{"formula": "W3ZrSi5 (tungsten zirconium silicide)", "sg": "No. 8", "xc": "r2SCAN+rVV10", "remark": "doubtful: it includes the strain energy of another functional's geometry", "formation energy [eV per atom]": -0.21}
{"formula": "SnGe7Se8", "sg": "No. 8", "xc": "rVV10", "bulk modulus [GPa]": 29}
{"formula": "Pu2C3-type Y2C3", "case": "-1.5% strain along [111], no Poisson relaxation", "xc": "PBEsol", "mean distance to the nearest neighbour [Å]": 1.791, "shortest distance from C to its first shell of neighbours [Å]": 1.339, "longest distance from C to its first shell of neighbours [Å]": 1.339}
{"formula": "SrPdO2 (strontium palladium oxide)", "sg": "No. 123", "xc": "r2SCAN", "calculated band gap [eV]": 0.00}